- LaRuRh2B [P4/mmm, #123]: MACE-MPA-0 (machine-learned potential) K_0 155 GPa
- W3Ta4Mo5 [Imm2]: EAM (force field) K_0 249 GPa
- BaSrBiBr [R-3m, #166]: PBEsol K_0 26 GPa
- Mo2RuRh3Si2 [I4mm, #107]: PET-OMat-S (machine-learned potential) K_0 243 GPa